r2SCAN meta-GGA predicts that neutral interstitial tantalum in Ta4SnC2As [P-6m2] (32-atom cell) has a mean density of states in a window of roughly ±0.4 eV centred on EF of 0.343 states/eV per atom.
HSE06+D3 gives Al2SnIBr5 [P1] a calculated VBM–CBM gap of 3.14 eV.